At the ωB97M-V//ωB97X-D3(BJ) level, gaseous NiCl2(cod) (name: dichloro(1,5-cyclooctadiene)nickel) shows a Ni 3d share of the orbital emptied by vertical ionization of 50 %, a Cl 3p share of the orbital emptied by vertical ionization of 46 % and a root-mean-square radius of the orbital emptied by vertical ionization of 1.8 Å. According to ωB97M-V//ωB97X-D3(BJ), gaseous NiO (name: nickel monoxide) has a Ni 3d share of the orbital emptied by vertical ionization of 57 %, a Ni 4s share of the orbital emptied by vertical ionization of 30 %, a O 2p share of the orbital emptied by vertical ionization of 11 % and a root-mean-square radius of the orbital emptied by vertical ionization of 1.1 Å. At the ωB97M-V//ωB97X-D3(BJ) level, gaseous Ni(dmap) (name: (1-dimethylamino-2-propoxo)nickel) shows a Ni 3d share of the orbital emptied by vertical ionization of 75 %, a O 2p share of the orbital emptied by vertical ionization of 19 % and a root-mean-square radius of the orbital emptied by vertical ionization of 1.2 Å. At the ωB97M-V//ωB97X-D3(BJ) level, gaseous Ni(OH)2 (name: dihydroxonickel) shows a Ni 3d share of the orbital emptied by vertical ionization of 83 %, a Ni 4s share of the orbital emptied by vertical ionization of 12 % and a root-mean-square radius of the orbital emptied by vertical ionization of 0.9 Å. At the ωB97M-V//ωB97X-D3(BJ) level, gaseous Ni(CO)2 (name: dicarbonylnickel) shows a Ni 3d share of the orbital emptied by vertical ionization of 94 %, a Ni 4s share of the orbital emptied by vertical ionization of 4 % and a root-mean-square radius of the orbital emptied by vertical ionization of 0.8 Å.